RPBE//rev-vdW-DF2 gives the reaction Ir(hfac)(CO)2(g) + Zn(C2H5)2(g) → Ir(s) + Zn(C2H5)(hfac)(g) + C2H4(g) + 2 CO(g) + 1/2 H2(g) (hfac: hexafluoroacetylacetonate) (remark: this method missed its lab check, putting depositions too far uphill) an electronic contribution to the reaction energy of 1.37 eV, a Gibbs free energy of reaction at 200 °C and 1 bar partial pressure of each gas of -0.59 eV, a Gibbs free energy of reaction at 300 °C and 1 bar partial pressure of each gas of -0.95 eV and a Gibbs free energy of reaction at 400 °C and 1 bar partial pressure of each gas of -1.31 eV.